Computed values

ωB97M(2)//PBE0-D3(BJ) predicts that the gas-phase reaction Al(iPr-amd)3 → Al(iPr-amd)2 + iPr-amd (iPr-amd: N,N'-diisopropylacetamidinato) (remark: not checked against measurements) has a bond dissociation enthalpy (BDE) at 298 K of 485.2 kJ mol⁻¹.
transition-state theory with Eckart tunneling on r²SCAN-D4//ωB97X-D3(BJ) predicts that the gas-phase reaction Al(CH3CH(CH3)O)(CH3)2 + SiH3OSiOSiH3 → Al(Si(CH3)(OSiH3)2)(CH3CH(CH3)O)(CH3) (second reactant: a molecular model of a twofold Si, which is a silylene; surface modeled: silica) (remark: not checked against measurements; overstated, as the saddle lies below the reactants) has a log10 rate constant (cm3 molecule-1 s-1, 100 °C, high-P limit) of -10.1, a log10 rate constant (cm3 molecule-1 s-1, 200 °C, high-P limit) of -11.4, a log10 rate constant (cm3 molecule-1 s-1, 300 °C, high-P limit) of -12.3 and a log10 rate constant (cm3 molecule-1 s-1, 400 °C, high-P limit) of -12.9.